Calculated properties

ErRu2Ge2 (erbium ruthenium germanide) (I4/mmm) by r²SCAN => vib. free energy (50 K) 32 meV/atom, vib. free energy (100 K) 28 meV/atom, vib. free energy (200 K) 8 meV/atom, vib. free energy (298 K) -22 meV/atom, vib. free energy (600 K) -156 meV/atom, vib. free energy (1000 K) -394 meV/atom
MgMnInO4 (magnesium manganese indium oxide) (P4122) by r²SCAN+U => vib. free energy (50 K) 68 meV/atom, vib. free energy (100 K) 67 meV/atom, vib. free energy (200 K) 59 meV/atom, vib. free energy (298 K) 44 meV/atom, vib. free energy (600 K) -37 meV/atom, vib. free energy (1000 K) -200 meV/atom